Simulation summary

Within r2SCAN+rVV10, the band of the Si-O stretch of OH bonded to Si (mixed with the bend of OH bonded to Si; motion of the slab's own bonds; the lower in wavenumber of 2 such; one mode per cell) at the reacting site before the step O-MoCl4* + H2O → O-MoCl3(OH)* + HCl (earlier: MoCl5 binds at O-H and loses Cl as HCl) on α-cristobalite SiO2(101) with 4.9 single silanols per nm² (1.6 nm² cell) (remark: such values missed their lab check in r2SCAN+rVV10) is found to have a harmonic vibrational frequency of 907 1/cm.